Simulation summary

Formula, Space group, System, Functional, Result
TiVN2, P4/mmm, -, PBEsol+SOC, computed band gap 0.00 eV
TaVO₄, I4̄m2, "neutral vanadium vacancy defect, 30 atoms/cell", r2SCAN, density of states within about 0.4 eV of the Fermi level 0.107 states/eV per atom; spin polarisation near the Fermi level 99.60 %; net spin moment of the cell 5 μB; largest spin moment on one atom 1.064 μB
TiHf₃P₄, -, "film with its surfaces parallel to the (112̄0) planes, ~7 Å thick, outermost P replaced by Sb", PBEsol, work function 4.32 eV
Ag₅Mg₅SrBa, Pmmm, -, SevenNet-0 (machine-learned potential), bulk modulus 44 GPa
TaTiGe, I4/mmm, "(001) surface, 7.1 Å thin film", PBEsol, density of states within about 0.2 eV of the Fermi level 0.785 states/eV per atom
Ag₃FeF₇, Cm, -, HISS, largest spin moment on one atom 4.299 μB
Pd₄PtCu₃Fe, Fmm2, -, PBEsol, computed band gap 0.00 eV
Na₂K₄PSb, Amm2, -, PBEsol, lattice constant a 10.55 Å; lattice constant b 5.401 Å; lattice constant c 9.350 Å; density 2.214 g/cm³; mean distance to the nearest neighbour 3.244 Å; mean distance from Sb to its 3 nearest neighbours 3.117 Å
AlNiMoTa, F4̄3m, "(110) surface, 10.8 Å thin film", MACE-MPA-0 (machine-learned potential), surface energy 1.90 J/m²
SrCoGe2, R-3m, "neutral Ge vacancy, 32-atom cell", r2SCAN, mean outward shift of the defect site's first shell of neighbours -0.043 Å; largest shift of a host atom 0.115 Å
InCuMg₄, C2/c, "(010) surface, 12.4 Å thin film", HSE06, computed band gap 0.00 eV
Au₅Ni₃, Cmmm, "silver dopant on a gold site (site 1 of 3), 1 in every 20 substituted", PBEsol, density of states within about 0.4 eV of the Fermi level 1.391 states/eV per atom; spin polarisation near the Fermi level -11.46 %; net spin moment of the cell 1.281 μB; largest spin moment on one atom 0.128 μB